With DFT-r2SCAN, we obtain for CuBaP (No. 194) a cell volume per atom of 23.3 Å³/atom.
With DFT-r2SCAN, we obtain for Sc6S5 (No. 12) a cell volume per atom of 18.7 Å³/atom.